crystal & symmetry & system & functional & result \\
\hline
PtNiGe$_2$ & Pmc2$_1$, No. 26 & uniaxially strained by +1.2% along [010] & PET-OMat-S (machine-learned potential) & E(ε) − E(0) 0.761 meV/atom; stress along the uniaxial loading direction (positive for tension) 1.287 GPa \\
defect chalcopyrite ZnGa2Se4 & I-4 & - & PET-OMAD-S+D3(BJ) (machine-learned potential) & atomic volume 22.5 A^3/atom \\